Computed values

RbYHg₂F₈ (C2/m, #12) was studied in r2SCAN shifted to the HSE06 gap, where its refractive index at long wavelengths equals 1.59, its electronic permittivity equals 2.53, its refractive index at 589 nm equals 1.61, its birefringence at long wavelengths equals 0.014, its birefringence at 589 nm equals 0.016 and its Abbe number equals 47. dissakisite CaLaMgAl₂Si₃O₁₂(OH) was studied in DFT-r2SCAN, where its mean Bader basin volume (Ca) equals 11.8 Å³, its mean Bader basin volume (La) equals 17.6 Å³, its mean Bader basin volume (Mg) equals 4.7 Å³, its mean Bader basin volume (Al) equals 3.2 Å³, its mean Bader basin volume (H) equals 1.8 Å³ and its mean Bader basin volume (Si) equals 2.8 Å³.